* Ag2ScSr (P4/mmm), substitutional gold impurity at the silver site, 1 of 16 replaced: GGA-PBEsol density of states within about 0.4 eV of the Fermi level 0.778 states/eV per atom